DFT results

| Crystal | Symmetry | System | Functional | Remark | Result |
|---|---|---|---|---|---|
| amorphous In-Ga-O with In:Ga = 1:1 | - | O atom (bonded to 2 In and 1 Ga; 4.00 Å from the defect) at an O vacancy holding one H (charge +1; as H on metal; the missing O was bonded to 3 In and 1 Ga; nearest metals Ga at 1.9 Å, In at 2.2 Å, In at 2.5 Å, In at 2.8 Å and In at 3.2 Å) | LAK on r2SCAN geometries | such values missed their lab check; a learned potential made the glass | oxygen-17 quadrupolar coupling C_Q 5.13 MHz |
| low quartz (SiO₂) | - | platinum at an interstitial site (Ptᵢ), charge +1, spin 1/2, about C2 symmetry, nucleus: Si with 4 O at 1.59 to 1.68 Å, 2.92 Å from the atom with the most spin, mean of 2 alike | PBEsol on HSE06 geometries | - | Voronoi spin population of the atom 0.001 electrons |
| reactant complex of the gas-phase reaction HF + Si(NH2)3 → H + SiF(NH2)3 | - | doublet; second reactant: a molecular model of a K centre, which is a threefold Si with an unpaired electron; surface modeled: silicon nitride | ωB97M-V//ωB97X-D3(BJ) | not checked against measurements | H − H(separated reactants) at 298 K -44.8 kJ mol⁻¹ |
| interstitial O at the asymmetric 61.9° grain boundary (1 -5 5)/(-7 -1 1) (Σ17) in fluorite CoSi2 | - | site ranked 2 of 77 from the most stable by a learned potential, 0.99 solute atoms per nm² | PBEsol | not checked against measurements; may depend on the cell's size | energy of segregation from the most favourable site in bulk CoSi₂ (negative if exothermic) -1.17 eV |
| ordered Hf₀.₅Zr₀.₅O₂ | #7 | missing oxygen atom (VO), O position, neighbour shell 2 Hf + 2 Zr averaging 2.19 Å, spin moment 1 μB at q = -1, 0 μB at q = -2 | r2SCAN | one charge would lose its carrier to a band; such values missed their lab check | lattice relaxation energy in charge state -1, starting from the relaxed structure of charge state -2 0.68 eV; Huang–Rhys factor S for relaxation in charge state -1 from the geometry of charge state -2 17; ħω_eff, charge state q = -1, along the -1/-2 configuration coordinate 30 meV; ħω_eff, charge state q = -2, along the -1/-2 configuration coordinate 28 meV |
| N2 adsorbed on Si-terminated TiSi(210) (axes b < c < a) | - | - | detailed balance with unit sticking on rev-vdW-DF2 | this method missed its lab check on binding energies | log10 k_des(200 °C) in s⁻¹ 8.3; log10 k_des(300 °C) in s⁻¹ 9.4; log10 k_des(400 °C) in s⁻¹ 10.2 |
| wurtzite BeO | P63mc | B on Be's site next to interstitial H, charge -2, C1 symmetry, local vibrational mode: the 3rd highest of 3, a bend or wag of H across its bond to B | RPBE at r2SCAN's lattice | - | harmonic vibrational frequency 1122 1/cm |
| the gas-phase dissociative ionization e⁻ + TiF2(NMe2)2 → TiF2(NMe2)⁺ + NMe2 + 2 e⁻ | - | - | r2SCAN-D4//ωB97X-D3(BJ) | not checked against measurements | thermochemical threshold at 0 K 10.45 eV |
| gas-phase ligand exchange MoHCp(CO)3 + AlH3 → MoH2(CO)3 + AlH2Cp | - | - | transition-state theory with Eckart tunneling on r2SCAN-D4//ωB97X-D3(BJ) | not checked against measurements; in ωB97M-V at 300 °C it's limited by the products' separation, so only an upper bound; a species has a lower, rearranged form | log10 k at 100 °C (high-pressure limit, k in cm³ molecule⁻¹ s⁻¹) -38.9; log10 k at 200 °C (high-pressure limit, k in cm³ molecule⁻¹ s⁻¹) -32.1; log10 k at 300 °C (high-pressure limit, k in cm³ molecule⁻¹ s⁻¹) -27.6; log10 k at 400 °C (high-pressure limit, k in cm³ molecule⁻¹ s⁻¹) -24.5 |
| atomic F adsorbed on bare NiSi(010), in the setting Pnma, whose b is the shortest axis | - | coverage of 0.89 nm⁻² | RPA@PBEsol//r2SCAN+rVV10 | not checked against measurements; the thin slab distorts; the surface is metastable, as it has a lower form | energy of adsorption, negative when adsorption is favorable -4.97 eV |
| hydroxylated (-111)-oriented monoclinic HfO₂ surface with 2.3 × 10¹⁴ terminal and 2.3 × 10¹⁴ bridging OH per cm² | - | band of the Hf-Cl stretch of Cl bonded to Hf (mixed with the skeletal bend at Hf bonded to seven O; 2 modes per cell) at the reacting site after the step O-HfCl3* + H2O → O-HfCl2(OH)* + HCl (earlier: HfCl4 binds at O-H and loses Cl as HCl), A_cell = 1.3 nm² | r2SCAN+rVV10 | not checked against measurements; the product may have lower forms; less sure, as it couples to atoms that were held | out-of-plane IR intensity per cell 35 km/mol |
| electron-induced breakup of a free Al(SH) molecule into atomic aluminum, the SH⁺ cation and 2 outgoing electrons | - | - | CCSD(T)//ωB97X-D3(BJ) | not checked against measurements | thermochemical threshold at 0 K 14.23 eV |
| amorphous In-Zn oxide (In:Zn = 1:3) | - | Zn atom (bonded to 4 O; 2.74 Å from the defect) at interstitial H (charge -1; as H on metal; nearest metals Zn at 1.6 Å, Zn at 1.7 Å, In at 2.7 Å, Zn at 2.7 Å and In at 2.8 Å) | r2SCAN | not checked against measurements; a learned potential made the glass; usually not the lowest form at this charge; without the cell's charged background, about 0.2 eV higher per unit of positive charge; with the core hole its sign may differ | Zn 1s binding energy shift without final-state effects, relative to the Zn average in the defect-free film -0.09 eV; initial-state Zn 1s core-level shift (CLS) from the same atom's binding energy in the pristine structure -0.19 eV |
| Si(100)-(2×1) with the dangling bond of every dimer atom saturated by one H | - | O atom (in C3CoNO4; bonded to C; one of 3 alike) of reacted Co(CO)3(NO) (inserted into a surface Si-Si bond), surface coverage 0.85 nm⁻² | r2SCAN ΔSCF on r2SCAN+rVV10 geometries | not checked against measurements; other products may be lower | initial-state term of ΔEB(O 1s) relative to O attached to C in Co(CO)₃(NO) gas -0.32 eV |
| O vacancy in the vicinity of the a-InGaZnO₄/a-Al₂O₃ interface | - | 6.6 Å from interface 2 in a-InGaZnO₄, coordinated by 2 Ga, 1 In and 1 Zn | r2SCAN | one site in one model; shallow levels aren't counted; a lower structure may be missing | stable charge q between the valence and conduction band edges of a-InGaZnO₄ 2 e |
| amorphous indium gallium zinc oxide with an atomic ratio of In:Ga:Zn = 1:1:4 | - | Zn atom (neighbours O at 1.91, 1.96, 1.96 and 2.15 Å; nearest metal Zn at 2.87 Å; 2.56 Å from the defect) at interstitial H (charge +1; as a hydroxyl; nearest metals Zn at 2.5 Å, Zn at 2.5 Å, Zn at 2.6 Å, Zn at 2.7 Å and Ga at 3.2 Å) | r2SCAN ΔSCF | not checked against measurements; a learned potential made the glass; without the cell's charged background, about 0.2 eV higher per unit of positive charge | core-electron binding energy shift ΔCEBE of Zn 2p from the Zn mean in the defect-free film 0.35 eV |
| TiAl3 | I4/mmm | La on Al's site, the lowest of the inequivalent sites, rich limits set by the pure elements or spontaneous vacancies, ignoring other compounds | RPBE on r2SCAN geometries | not checked against measurements | La impurity formation energy in the Ti-rich limit, referenced to bulk La 1.77 eV; La impurity formation energy in the Al-rich limit, referenced to bulk La 2.29 eV |
| the reaction Ti(CH3CH(CH3)O)4* → Ti(CH3CH(CH3)O)3* + CH3CH(CH3)O* on Si-terminated C54-TiSi2(111) | - | - | rev-vdW-DF2 | this method missed its lab check | activation energy from the adsorbed reactant 1.31 eV; ETS relative to the gas-phase reactant -0.52 eV |
| Si0.5Ge0.5(100)-(2×1), with one H on each dimer atom, after adsorbing 4.9 HCl per nm² | - | 1.23 nm² cell | r2SCAN+rVV10 | a rebuilt layer, which a real surface needn't reach; from a provisional projection; one random arrangement of the alloy | ⟨ICOHP⟩ of intact Si–Ge back bonds before modification (lifted surface Si bearing 3 added Cl) -4.98 eV; average ICOHP of the intact Si–Ge back bonds after modification for a lifted surface Si atom bonded to 3 added Cl -5.52 eV |
| Ru | #194 | freestanding 0.41 nm (11-20) film, 3 ML thick | r2SCAN | magnetic here, unlike the bulk, perhaps spuriously; functionals differ widely on its moments | N(EF) 0.711 states/(eV atom) |
| reaction HCl* → Cl* + H* on Si-terminated tetragonal MoSi2(112) precovered with 8.1 Cl per nm² | - | lateral cell area: 1.24 nm² | r2SCAN+rVV10//rev-vdW-DF2 | the same calculation in rev-vdW-DF2 missed its lab check on clean surfaces' barriers; the layer has a lower arrangement that the search missed; the surface itself rearranges; counts from the reactant's rearranged layer; the top may be too high, as its layer is in a higher form than the reactant's; may include a further rebuilding of the surface | ETS relative to the gas-phase reactant 0.53 eV; ΔΔE_TS (covered − clean, each vs. gas phase) 0.58 eV |
| amorphous In-Zn oxide (In:Zn = 2:1) | - | O atom (bonded to 4 In; 2.58 Å from the defect) at an O vacancy (charge +2; the missing O was bonded to 3 In; nearest metals In at 2.2 Å, In at 2.4 Å, In at 2.6 Å, In at 3.2 Å and Zn at 3.3 Å) | HSE06 on r2SCAN geometries | such values missed their lab check; a learned potential made the glass; the sign means little, as η is near 1 | oxygen-17 quadrupolar coupling C_Q 2.88 MHz |
| La-for-Al substitution in the Mo(110)/a-Al₂O₃/Mo(110) stack (excess O: 6.2 nm⁻²) | - | site in the amorphous Al₂O₃ film with 5 O bonds, 5.5 Å from the electrode's outermost plane at interface 1, 8.9×10¹³ cm⁻² | HSE06 | one site in one model; the defect moves or rebonds away from this site; includes a wider rearrangement of the stack; a hybrid's energy for a metal is a doubtful reference; not checked against measurements | formation energy at the electrode's Fermi level (against double hcp La and fcc Al) -0.49 eV |
| Mo(NH₃)Cl* on the Mo/N-terminated β-Mo₂N(001) surface | - | - | rev-vdW-DF2 | this method missed its lab check | formation energy (reference phases: Mo(s), HCl(g), NH₃(g), H₂(g)) -1.56 eV |
| parallel bilayer of MoSe2 on WSe2 midway between AbA BcB and AbA CaC stacking | - | letters run bottom to top, capital letters denote anions, lattice-matched by strain, E_ext = D/ε_0 out of plane, positive upward, no ionic relaxation in the field | rev-vdW-DF2 | not checked against measurements | total energy relative to the AbA BcB configuration in an applied out-of-plane field of 2 V/nm 16.82 meV per unit cell |
| Al₃Sc | #221 | freestanding 1.84 nm (100) film, 9 atomic layers, symmetric Al termination | PBEsol on rescaled r2SCAN geometries | - | N(EF) 0.259 states/(eV atom) |
| Ge | - | substitutional phosphorus impurity (PGe), net charge +1 e | HSE06 | - | onsite force constant Φii of the phosphorus atom along any direction 11.3 eV/Å² |
| amorphous MoO₃ with 4.1 OH/nm² (model of the native oxide on Mo) | - | bis(cyclopentadienyl)dimethylhafnium adsorbed, slab cell with a surface area of 1.46 nm² | r2SCAN+rVV10 | one patch of a glass that a learned potential made | nearest-neighbour distance from the molecule's C to surface H 2.18 Å; net QTAIM (Bader) charge of the adsorbed species 0.10 e |
| wurtzite AlN containing 41.7 at.% scandium relative to total cations | - | (0001)-oriented film at +3% biaxial strain, single Al₂₈Sc₂₀N₄₈ special quasirandom structure, monodomain | r2SCAN | not checked against measurements | second-order elastic constant C11 280 GPa; second-order elastic constant C12 143 GPa; second-order elastic constant C13 134 GPa; second-order elastic constant C33 113 GPa; second-order elastic constant C44 129 GPa |
| gaseous [CdF2]2 | - | - | PBE0-D3(BJ) | - | molecular dipole moment 0.01 D; orbital energy of the HOMO -9.86 eV; calculated HOMO/LUMO gap, ΔEH-L 6.91 eV; zero-point correction 19.2 kJ mol⁻¹; S° at T = 298 K 396 J/(mol K); harmonic wavenumber of the strongest infrared band 577 1/cm |
| aqueous cleavage of the Hf-O bond of Hf(OH)3-OSi(OH)3 (a cluster model of a silicate of Hf) by water | - | hydrolytic cleavage in neat water with 3 additional explicit waters | PBE0-D3(BJ)/SMD//B3LYP-D4 | this method missed its lab check; the change with temperature is unreliable; the metal has fewer neighbors than in many solids, so may react far more easily than its film; the metal may hold too few waters; ωB97M-V's barriers on metals are below measured ones; forms with a further bridge, which can be much lower, were left out | log₁₀(k_TST/s⁻¹) per bond (pure H₂O, 80 °C) 6.2; log₁₀(k_TST/s⁻¹) per bond (pure H₂O, 160 °C) 7.3 |
| gaseous GeMe3(NSi2H6) | - | name: (disilylamino)trimethylgermane | binary-encounter-Bethe (BEB) theory on Hartree-Fock orbitals with an ωB97M-V threshold | not checked against measurements | total electron ionization cross section at 70 eV 21.7 Å²; total electron ionization cross section at 100 eV 20.8 Å²; total electron ionization cross section at 200 eV 16.0 Å²; total electron ionization cross section at 500 eV 9.14 Å²; total electron ionization cross section at 1000 eV 5.47 Å² |